Compound, Space group, Theory, Result
Cd4At7Cl, #1, PET-MAD-S 1.6 (machine-learned potential), Voigt–Reuss–Hill shear modulus 3.69 GPa; Young's modulus (Voigt–Reuss–Hill average) 9.98 GPa; highest Gamma-point phonon wavenumber of the calculated cell 230.1 cm^-1; enthalpy of mixing ΔH_mix from the I-42d end members CdAt2 and CdCl2 5.136 meV/atom; VRH Poisson's ratio 0.351; longitudinal sound speed in the polycrystalline material 1.596 km s⁻¹
RhAg2Au6, #71, PET-OMat-S (machine-learned potential), Voigt–Reuss–Hill shear modulus 25.51 GPa; Young's modulus (Voigt–Reuss–Hill average) 71.90 GPa; highest Gamma-point phonon wavenumber of the calculated cell 145.1 cm^-1; enthalpy of mixing ΔH_mix from the I4/mmm end members RhAu8 and RhAg8 -37.31 meV/atom; VRH Poisson's ratio 0.409; longitudinal sound speed in the polycrystalline material 3.232 km s⁻¹
CaPdO3, #63, PBEsol, Voigt–Reuss–Hill shear modulus 75.97 GPa; Young's modulus (Voigt–Reuss–Hill average) 196.2 GPa; VRH Poisson's ratio 0.291; longitudinal sound speed in the polycrystalline material 6.667 km s⁻¹; S-wave velocity of the polycrystalline material 3.620 km s⁻¹; θD from elastic constants 538.4 K
InAlGa3P3As2, #8, PET-MAD-S 1.6 (machine-learned potential), Voigt–Reuss–Hill shear modulus 41.20 GPa; Young's modulus (Voigt–Reuss–Hill average) 103.4 GPa; highest Gamma-point phonon wavenumber of the calculated cell 416.6 cm^-1; enthalpy of mixing ΔH_mix from the Imm2 end members InAl4P3As2 and InGa4P3As2 3.725 meV/atom; VRH Poisson's ratio 0.255; HV (empirical estimate) 6.221 GPa
MgLaSc2Pd4, #166, PET-OMAD-S (machine-learned potential), Voigt–Reuss–Hill shear modulus 26.58 GPa; Young's modulus (Voigt–Reuss–Hill average) 72.04 GPa; elastic tensor component C11 135.3 GPa; elastic tensor component C12 74.30 GPa; elastic tensor component C13 65.99 GPa; elastic tensor component C33 88.52 GPa
PtCuAg4, #12, PET-OMAD-S (machine-learned potential), Voigt–Reuss–Hill shear modulus 42.32 GPa; Young's modulus (Voigt–Reuss–Hill average) 115.3 GPa; highest Gamma-point phonon wavenumber of the calculated cell 196.9 cm^-1; enthalpy of mixing ΔH_mix from the C2/m end members PtCu5 and PtAg5 61.12 meV/atom; VRH Poisson's ratio 0.362; longitudinal sound speed in the polycrystalline material 3.979 km s⁻¹
TaV3Ir2Co4, #38, PET-OMat-S (machine-learned potential), Voigt–Reuss–Hill shear modulus 85.55 GPa; Young's modulus (Voigt–Reuss–Hill average) 228.6 GPa; highest Gamma-point phonon wavenumber of the calculated cell 327.8 cm^-1; enthalpy of mixing ΔH_mix from the P4/mbm end members Ta2IrCo2 and V2IrCo2 14.54 meV/atom; VRH Poisson's ratio 0.336; longitudinal sound speed in the polycrystalline material 5.295 km s⁻¹
CsKNa2Mg4Bi4, #107, PET-MAD-S 1.6+D3(BJ) (machine-learned potential), Voigt–Reuss–Hill shear modulus 10.92 GPa; Young's modulus (Voigt–Reuss–Hill average) 26.80 GPa; highest Gamma-point phonon wavenumber of the calculated cell 287.2 cm^-1; enthalpy of mixing ΔH_mix from the P4mm end members KNaMg2Bi2 and CsNaMg2Bi2 11.08 meV/atom; VRH Poisson's ratio 0.228; longitudinal sound speed in the polycrystalline material 2.526 km s⁻¹
Ru2PtGa3, P4/mmm, PET-OMAD-S (machine-learned potential), Voigt–Reuss–Hill shear modulus 70.39 GPa; Young's modulus (Voigt–Reuss–Hill average) 188.6 GPa; elastic tensor component C11 260.0 GPa; elastic tensor component C12 177.6 GPa; elastic tensor component C13 144.7 GPa; elastic tensor component C33 309.7 GPa
Ir12NiRu3, #71, PET-OMat-S (machine-learned potential), Voigt–Reuss–Hill shear modulus 200.6 GPa; Young's modulus (Voigt–Reuss–Hill average) 497.9 GPa; highest Gamma-point phonon wavenumber of the calculated cell 213.4 cm^-1; enthalpy of mixing ΔH_mix from the I4/mmm end members Ir3Ni and Ir3Ru 4.688 meV/atom; VRH Poisson's ratio 0.241; longitudinal sound speed in the polycrystalline material 5.484 km s⁻¹
Hf6AlInP2, Amm2, MACE-MPA-0 (machine-learned potential), Voigt–Reuss–Hill shear modulus 42.17 GPa; Young's modulus (Voigt–Reuss–Hill average) 112.2 GPa; highest Gamma-point phonon wavenumber of the calculated cell 379.3 cm^-1; enthalpy of mixing ΔH_mix from the Cmcm end members Hf3AlP and Hf3InP -1.620 meV/atom; VRH Poisson's ratio 0.330; longitudinal sound speed in the polycrystalline material 3.977 km s⁻¹
Zn4Hg4SeSTe6, #8, Stillinger-Weber (force field), Voigt–Reuss–Hill shear modulus 17.88 GPa; Young's modulus (Voigt–Reuss–Hill average) 47.90 GPa; highest Gamma-point phonon wavenumber of the calculated cell 323.8 cm^-1; enthalpy of mixing ΔH_mix from the P3m1 end members Zn2Hg2SeTe3 and Zn2Hg2STe3 -0.342 meV/atom; VRH Poisson's ratio 0.340; longitudinal sound speed in the polycrystalline material 3.264 km s⁻¹
stannite Zn2CuGaSe4, -, PET-OMAD-S (machine-learned potential), Voigt–Reuss–Hill shear modulus 27.96 GPa; Young's modulus (Voigt–Reuss–Hill average) 73.32 GPa; elastic tensor component C11 87.44 GPa; elastic tensor component C12 52.95 GPa; elastic tensor component C13 53.51 GPa; elastic tensor component C33 87.25 GPa
Pt5Cu7, #156, PET-OMat-S (machine-learned potential), Voigt–Reuss–Hill shear modulus 69.99 GPa; Young's modulus (Voigt–Reuss–Hill average) 186.0 GPa; elastic tensor component C11 317.5 GPa; elastic tensor component C12 129.0 GPa; elastic tensor component C13 115.7 GPa; elastic tensor component C33 279.1 GPa
MgZrPtAg, #216, SevenNet-0 (machine-learned potential), Voigt–Reuss–Hill shear modulus 21.31 GPa; Young's modulus (Voigt–Reuss–Hill average) 60.42 GPa; elastic tensor component C11 137.2 GPa; elastic tensor component C12 114.1 GPa; elastic tensor component C44 32.10 GPa; VRH Poisson's ratio 0.417
Sc4ZrAg, #123, PET-OMat-S (machine-learned potential), Voigt–Reuss–Hill shear modulus 26.15 GPa; Young's modulus (Voigt–Reuss–Hill average) 68.94 GPa; elastic tensor component C11 96.28 GPa; elastic tensor component C12 37.22 GPa; elastic tensor component C13 54.58 GPa; elastic tensor component C33 83.38 GPa